Calculated properties

crystal  symmetry  method  total magnetic moment per atom [μB per atom]
Zr10In3Bi3  #189  DFT-r2SCAN  0.00